HSE06 hybrid DFT gives the Ca 2p3/2 XPS peak of orthorhombic inverse perovskite Ca₃SiO [Pnma, #62] a binding energy relative to the valence band maximum of 345.24 eV.